With GGA-PBEsol, we obtain for orthorhombic CsRbPb2Bi2 intermetallic in Imm2 a volume per atom of 38 Å³ per atom.
With r2SCAN+rVV10, we obtain for V substituting for Mo in Rb2MoOBr5 in I4mm (1 in 4) (remark: doubtful) a calculated largest gap near EF of 0.862 eV.
With PBEsol+D3, we obtain for V_{In}[0] in triclinic InHS in P-1 (24-atom host supercell) a calculated largest gap near EF of 0.559 eV and a calculated energy gap between occupied and unoccupied states of 0.000 eV.
Calculations on MoReS3Se in Cm with rVV10 yield a ΔEf of -0.6 eV atom⁻¹.
With HSE, we obtain for Cu_{Rh}[0] (site 1 of 3) in tetragonal Rh3Ni3Cu2Al8 intermetallic in P4/mmm (32-atom host supercell, chemical potentials taken from the elemental phases) (remark: doubtful: it includes the strain energy of another functional's geometry) an energy of formation of 1.8 eV.
Calculations on the (100) facet of tetragonal ordered CdS0.2Te0.8 in I-4m2 (9.0 Å slab) with HSE yield a CBM depth below vacuum of 3.8 eV.
Calculations on rhombohedral magnesium copper germanide (Mg2Cu3Ge) in R-3m with r²SCAN yield a lattice constant a of 5.014 Å and a unit-cell parameter c of 12.01 Å.
With HSE, we obtain for tetragonal nickel hafnium phosphide (NiHfP2) in P4/nmm a DOS within ~0.4 eV of EF of 0.255 states/eV per atom.
With r²SCAN, we obtain for the (11-20) surface of Ag4CuIn in P3m1 (5.9 Å film) a mean NN distance of 2.682 Å, a slab thickness between the outermost nuclei of 5.422 Å and a shortest interatomic distance of 2.459 Å.
Calculations on W2MoVO8 in Cmm2 with PBEsol+DMFT (remark: doubtful: the result may owe much to the strain of another method's geometry) yield a maximum dynamically screened moment of a d shell in the paramagnetic state of 0.772 μ_B and a largest equal-time local magnetic moment of any d shell of 1.747 μ_B.
Calculations on I_{Te} (site 1 of 5) in monoclinic magnesium cadmium zinc telluride (MgCd2ZnTe4) in C2 (1-in-16 replacement) with HSE (remark: doubtful: it includes the strain energy of another functional's geometry) yield a substitution energy of 1.4 eV.
Calculations on a sheet of Cu2MoCl6 in R3 (2 layers) with HSE06+D3(BJ) (remark: doubtful) yield a CBM depth below vacuum of 6.1 eV.